[RPBE-D3//r2SCAN+rVV10] SF6 on Si-CH3-terminated α-cristobalite SiO2(101) (4.9 Si-CH3 per nm²), adsorbed as the whole molecule, 0.61 per square nanometre (remark: not checked against measurements): E_ads (negative for stable adsorption) = -0.19 eV